According to BLYP, the (11-20) surface of WMoC2 (space group P-6m2) (5.8 Å film) has a density of states within about 0.2 eV of the Fermi level of 0.587 states/eV per atom. According to r2SCAN, the ordered Zr0.5Ti0.5N (110) surface (space group #123) (8.9 Å thick) has a density of states within about 0.2 eV of the Fermi level of 0.425 states/eV per atom.